First-principles data

ZrTi6Co3Pt18 [P-3m1] / GGA-PBE / lattice constant a 5.551 Å / lattice constant c 15.81 Å
GaAl₂AsSb₂ [Cm] / GGA-PBEsol / mean electron effective mass 0.18 m_e
Pb₄SnSe₅ [I4/mmm], +1.6% biaxial strain parallel to (001) / DFT-LDA / volume 29 Å³/atom
CaLa₂HfZn₄ [R-3m], -1% uniaxial strain parallel to [0001] / MACE-MPA-0 (machine-learned potential) / volume 24 Å³/atom
WSiGe [P3₂12], -1.5% uniaxial strain parallel to [0001] / r2SCAN meta-GGA / lattice constant a 4.712 Å / lattice constant c 6.599 Å / density 11.17 g/cm³ / mean distance to the nearest neighbour 2.580 Å / shortest distance from W to its first shell of neighbours 2.583 Å / longest distance from W to its first shell of neighbours 2.763 Å
NbMn [Cmmm] / GGA-PBEsol / volume 14 Å³/atom
BaSc₂ZrO₆ [R32] / rigid-ion Morse (force field) / lowest optical phonon at the zone centre (negative if imaginary) -232.1 cm⁻¹
AlGaPAs [Pmm2] / MACE-MPA-0 (machine-learned potential) (remark: without LO-TO splitting) / highest zone-center phonon frequency 395 cm-1